DFT results

Zr3AuC [Cmcm]
functional: DFT-PBEsol
formation energy: -0.72 eV atom⁻¹

Cd3Al2GaBi3Te3 [Cm]
functional: DFT-HSE06
formation energy: -0.31 eV atom⁻¹

V3S2 [I4/mmm]
functional: r²SCAN+D3(BJ)
formation energy: -0.88 eV atom⁻¹

Sc4InSnC2 [P-6m2]
functional: DFT-PBEsol
formation energy: -0.68 eV atom⁻¹

Y3Ag2In [P4/mmm]
functional: DFT-HSE06
remark: doubtful: it includes the strain energy of another functional's geometry
formation energy: -0.45 eV atom⁻¹

CaPdO3 [P6_322]
functional: DFT-PBEsol
formation energy: -1.55 eV atom⁻¹

CaAu2GaAl [I-4m2]
functional: DFT-r2SCAN
formation energy: -0.63 eV atom⁻¹

Zn2GeO4 [I-42d]
functional: SevenNet-0 (machine-learned potential)
formation energy: -1.59 eV atom⁻¹